LiLaV2O7 (I-4m2) by PBEsol (remark: doubtful: the gap is so narrow that the bands may be inverted) -> reciprocal of the direction-averaged inverse hole effective mass 1.312 m₀
Al3P2As (P3m1) by LDA -> reciprocal of the direction-averaged inverse hole effective mass 0.309 m₀
trigonal Zn3Pb3S5Se (#156), lattice fixed to that of Hg3Zn3S5Se by PBEsol -> reciprocal of the direction-averaged inverse hole effective mass 0.836 m₀
orthorhombic InSc6N7 (#71), pressure: 3 GPa by LDA (remark: doubtful: the gap is so narrow that the bands may be inverted) -> reciprocal of the direction-averaged inverse hole effective mass 0.395 m₀
tetragonal Ti2ZrPb3O9 (#99), biaxial ε∥ = +2.4%, (100) plane by PBE (remark: doubtful) -> reciprocal of the direction-averaged inverse hole effective mass 0.712 m₀
rhombohedral NbTaNa2O6 (#146) by r2SCAN (remark: doubtful) -> reciprocal of the direction-averaged inverse hole effective mass 4.023 m₀
orthorhombic PbSnSi2O8 (#47), lattice fixed to that of SnGeSi2O8 by PBEsol -> reciprocal of the direction-averaged inverse hole effective mass 1.289 m₀
rhombohedral Cu3TeS3Cl (#160), biaxial ε∥ = -0.5%, (11-20) plane by PBE (remark: doubtful) -> reciprocal of the direction-averaged inverse hole effective mass 0.921 m₀